First-principles data

According to MACE-MPA-0 (machine-learned potential), tetragonal WHfS4 (space group I-4, No. 82) has a Hill shear modulus of 7.80 GPa, a modulus of elasticity (Hill average) of 20.69 GPa, an elastic stiffness constant C11 of 32.57 GPa, an elastic stiffness constant C12 of 10.87 GPa, an elastic stiffness constant C13 of 16.02 GPa and an elastic stiffness constant C33 of 26.74 GPa.